DFT results

Bi2Ni2Pr in P4/nmm was studied in r2SCAN meta-GGA, where its bare plasma frequency ω_pl equals 3.67 eV, its Fermi velocity v_F (rms) equals 5.32 ×10⁵ m/s, its figure of merit ρ_0λ equals 20.6 ×10⁻¹⁶ Ω m², its minimum unscreened plasma frequency equals 3.04 eV, its Drude plasma energy (maximum over directions) equals 3.95 eV and its ρλ product along the best axis equals 17.8 ×10⁻¹⁶ Ω m². Within r2SCAN meta-GGA, Al2Fe in Fd-3m is found to have a bare plasma frequency ω_pl of 1.16 eV, a Fermi velocity v_F (rms) of 1.03 ×10⁵ m/s and a figure of merit ρ_0λ of 41.2 ×10⁻¹⁶ Ω m². Ge3Li2Sr2 in Cmcm was studied in r2SCAN meta-GGA, where its bare plasma frequency ω_pl equals 2.60 eV, its Fermi velocity v_F (rms) equals 3.95 ×10⁵ m/s, its figure of merit ρ_0λ equals 31.2 ×10⁻¹⁶ Ω m², its minimum unscreened plasma frequency equals 1.93 eV, its Drude plasma energy (maximum over directions) equals 3.22 eV and its ρλ product along the best axis equals 20.8 ×10⁻¹⁶ Ω m². Ga2MgRh4Y in P4/mmm was studied in r2SCAN meta-GGA, where its bare plasma frequency ω_pl equals 3.86 eV, its Fermi velocity v_F (rms) equals 5.67 ×10⁵ m/s, its figure of merit ρ_0λ equals 21.0 ×10⁻¹⁶ Ω m², its minimum unscreened plasma frequency equals 3.80 eV, its Drude plasma energy (maximum over directions) equals 3.97 eV and its ρλ product along the best axis equals 19.6 ×10⁻¹⁶ Ω m². F5HgZn in C2/c was studied in r2SCAN meta-GGA, where its bare plasma frequency ω_pl equals 2.06 eV, its Fermi velocity v_F (rms) equals 2.57 ×10⁵ m/s, its figure of merit ρ_0λ equals 32.5 ×10⁻¹⁶ Ω m², its minimum unscreened plasma frequency equals 1.05 eV, its Drude plasma energy (maximum over directions) equals 3.17 eV and its ρλ product along the best axis equals 15.0 ×10⁻¹⁶ Ω m². Within r2SCAN meta-GGA, ScZr3 in Pmm2 is found to have a bare plasma frequency ω_pl of 2.93 eV, a Fermi velocity v_F (rms) of 3.46 ×10⁵ m/s, a figure of merit ρ_0λ of 21.7 ×10⁻¹⁶ Ω m², a minimum unscreened plasma frequency of 2.09 eV, a Drude plasma energy (maximum over directions) of 3.41 eV and a ρλ product along the best axis of 16.1 ×10⁻¹⁶ Ω m². Within r2SCAN meta-GGA, Ga3Ir2RhZr3 in P-62m is found to have a bare plasma frequency ω_pl of 3.46 eV, a Fermi velocity v_F (rms) of 4.11 ×10⁵ m/s, a figure of merit ρ_0λ of 18.7 ×10⁻¹⁶ Ω m², a minimum unscreened plasma frequency of 2.34 eV, a Drude plasma energy (maximum over directions) of 5.00 eV and a ρλ product along the best axis of 10.5 ×10⁻¹⁶ Ω m². La2MgNi2 in P4/mbm was studied in r2SCAN meta-GGA, where its bare plasma frequency ω_pl equals 3.27 eV, its Fermi velocity v_F (rms) equals 3.68 ×10⁵ m/s, its figure of merit ρ_0λ equals 17.7 ×10⁻¹⁶ Ω m², its minimum unscreened plasma frequency equals 3.08 eV, its Drude plasma energy (maximum over directions) equals 3.63 eV and its ρλ product along the best axis equals 13.9 ×10⁻¹⁶ Ω m². Within r2SCAN meta-GGA, NbTi9Zn2 in P4/mmm is found to have a bare plasma frequency ω_pl of 1.93 eV, a Fermi velocity v_F (rms) of 1.44 ×10⁵ m/s, a figure of merit ρ_0λ of 21.0 ×10⁻¹⁶ Ω m², a minimum unscreened plasma frequency of 1.47 eV, a Drude plasma energy (maximum over directions) of 2.12 eV and a ρλ product along the best axis of 17.8 ×10⁻¹⁶ Ω m². TaTi in P21/m was studied in r2SCAN meta-GGA, where its bare plasma frequency ω_pl equals 3.00 eV, its Fermi velocity v_F (rms) equals 2.41 ×10⁵ m/s, its figure of merit ρ_0λ equals 14.7 ×10⁻¹⁶ Ω m², its minimum unscreened plasma frequency equals 2.68 eV, its Drude plasma energy (maximum over directions) equals 3.50 eV and its ρλ product along the best axis equals 11.8 ×10⁻¹⁶ Ω m². Ca7Mn5O23SrTi3 in P1 was studied in r2SCAN+U, where its bare plasma frequency ω_pl equals 1.48 eV, its Fermi velocity v_F (rms) equals 4.69 ×10⁵ m/s, its figure of merit ρ_0λ equals 109 ×10⁻¹⁶ Ω m², its minimum unscreened plasma frequency equals 1.24 eV, its Drude plasma energy (maximum over directions) equals 1.68 eV and its ρλ product along the best axis equals 90.0 ×10⁻¹⁶ Ω m². CTi2Zn MAX phase was studied in r2SCAN meta-GGA, where its bare plasma frequency ω_pl equals 4.23 eV, its Fermi velocity v_F (rms) equals 4.35 ×10⁵ m/s, its figure of merit ρ_0λ equals 12.6 ×10⁻¹⁶ Ω m², its minimum unscreened plasma frequency equals 2.18 eV, its Drude plasma energy (maximum over directions) equals 4.95 eV and its ρλ product along the best axis equals 9.32 ×10⁻¹⁶ Ω m². GaIrRuZn in F-43m was studied in r2SCAN meta-GGA, where its bare plasma frequency ω_pl equals 6.92 eV, its Fermi velocity v_F (rms) equals 5.17 ×10⁵ m/s, its figure of merit ρ_0λ equals 6.39 ×10⁻¹⁶ Ω m² and its current spin polarisation P equals 0.0 %. AuBa4Bi2 in R-3m was studied in r2SCAN+rVV10, where its bare plasma frequency ω_pl equals 2.00 eV, its Fermi velocity v_F (rms) equals 3.11 ×10⁵ m/s, its figure of merit ρ_0λ equals 40.4 ×10⁻¹⁶ Ω m², its minimum unscreened plasma frequency equals 1.97 eV, its Drude plasma energy (maximum over directions) equals 2.05 eV and its ρλ product along the best axis equals 38.4 ×10⁻¹⁶ Ω m². Within r2SCAN meta-GGA, CaSi2Y in Cmcm is found to have a bare plasma frequency ω_pl of 1.41 eV, a Fermi velocity v_F (rms) of 2.87 ×10⁵ m/s, a figure of merit ρ_0λ of 87.5 ×10⁻¹⁶ Ω m², a minimum unscreened plasma frequency of 0.74 eV, a Drude plasma energy (maximum over directions) of 1.72 eV and a ρλ product along the best axis of 58.8 ×10⁻¹⁶ Ω m². Within r2SCAN meta-GGA, La3Ni7Rh2 in R-3m is found to have a bare plasma frequency ω_pl of 2.27 eV, a Fermi velocity v_F (rms) of 2.14 ×10⁵ m/s, a figure of merit ρ_0λ of 23.6 ×10⁻¹⁶ Ω m², a minimum unscreened plasma frequency of 2.24 eV, a Drude plasma energy (maximum over directions) of 2.32 eV and a ρλ product along the best axis of 22.6 ×10⁻¹⁶ Ω m². Within r2SCAN+rVV10, PuTe in Pm-3m is found to have a bare plasma frequency ω_pl of 2.02 eV, a Fermi velocity v_F (rms) of 2.01 ×10⁵ m/s, a figure of merit ρ_0λ of 25.9 ×10⁻¹⁶ Ω m² and a current spin polarisation P of 100 %. AuCuMg2Sb2 in Pm was studied in r2SCAN meta-GGA, where its bare plasma frequency ω_pl equals 1.56 eV, its Fermi velocity v_F (rms) equals 4.82 ×10⁵ m/s, its figure of merit ρ_0λ equals 104 ×10⁻¹⁶ Ω m², its minimum unscreened plasma frequency equals 1.49 eV, its Drude plasma energy (maximum over directions) equals 1.67 eV and its ρλ product along the best axis equals 91.2 ×10⁻¹⁶ Ω m². Within r2SCAN meta-GGA, N3NbTi2 in Immm is found to have a bare plasma frequency ω_pl of 7.34 eV, a Fermi velocity v_F (rms) of 6.99 ×10⁵ m/s, a figure of merit ρ_0λ of 6.75 ×10⁻¹⁶ Ω m², a minimum unscreened plasma frequency of 6.00 eV, a Drude plasma energy (maximum over directions) of 8.63 eV and a ρλ product along the best axis of 5.11 ×10⁻¹⁶ Ω m². Within r2SCAN meta-GGA, Ca3Mg2Pd4 in C2/m is found to have a bare plasma frequency ω_pl of 4.64 eV, a Fermi velocity v_F (rms) of 6.57 ×10⁵ m/s, a figure of merit ρ_0λ of 15.9 ×10⁻¹⁶ Ω m², a minimum unscreened plasma frequency of 3.88 eV, a Drude plasma energy (maximum over directions) of 4.99 eV and a ρλ product along the best axis of 13.4 ×10⁻¹⁶ Ω m². Au2Ga2MgZr in P-6m2 was studied in r2SCAN meta-GGA, where its bare plasma frequency ω_pl equals 4.45 eV, its Fermi velocity v_F (rms) equals 7.24 ×10⁵ m/s, its figure of merit ρ_0λ equals 19.3 ×10⁻¹⁶ Ω m², its minimum unscreened plasma frequency equals 4.37 eV, its Drude plasma energy (maximum over directions) equals 4.48 eV and its ρλ product along the best axis equals 16.9 ×10⁻¹⁶ Ω m². Within r2SCAN meta-GGA, Au2C3Ti5 in R-3m is found to have a bare plasma frequency ω_pl of 3.05 eV, a Fermi velocity v_F (rms) of 2.54 ×10⁵ m/s, a figure of merit ρ_0λ of 15.6 ×10⁻¹⁶ Ω m², a minimum unscreened plasma frequency of 2.67 eV, a Drude plasma energy (maximum over directions) of 3.23 eV and a ρλ product along the best axis of 14.0 ×10⁻¹⁶ Ω m². Within r2SCAN meta-GGA, FeCo6Ge3 in P21/m is found to have a bare plasma frequency ω_pl of 4.13 eV, a Fermi velocity v_F (rms) of 4.31 ×10⁵ m/s, a figure of merit ρ_0λ of 17.2 ×10⁻¹⁶ Ω m², a minimum unscreened plasma frequency of 3.85 eV, a Drude plasma energy (maximum over directions) of 4.33 eV and a ρλ product along the best axis of 15.5 ×10⁻¹⁶ Ω m². SrAg4Zn2 in I4/mmm was studied in r2SCAN meta-GGA, where its bare plasma frequency ω_pl equals 5.44 eV, its Fermi velocity v_F (rms) equals 7.94 ×10⁵ m/s, its figure of merit ρ_0λ equals 14.5 ×10⁻¹⁶ Ω m², its minimum unscreened plasma frequency equals 5.33 eV, its Drude plasma energy (maximum over directions) equals 5.66 eV and its ρλ product along the best axis equals 13.8 ×10⁻¹⁶ Ω m².